DFT results

## TaMo, (100) film, about 10 Å thick, with Nb for the outermost Ta
PBE results
density of states within about 0.2 eV of the Fermi level: 1.329 states/eV per atom